Calculated properties

When spinel MgV$_{2}$O$_{4}$ (Fd-3m) is calculated with r²SCAN+rVV10, the calculated lowest direct bandgap is 0.40 eV.

When monoclinic CoSbOF$_{5}$ (P2/c) is calculated with r²SCAN+U, the enthalpy of formation is -2.28 eV per atom.

We ran DFT (PBEsol) on BaIr4B4 (P42/n) and found that its enthalpy of formation is -0.40 eV per atom.

When monoclinic Na$_{2}$MgNi$_{6}$O$_{14}$ (C2) is calculated with r²SCAN+rVV10, the enthalpy of formation is -1.27 eV per atom.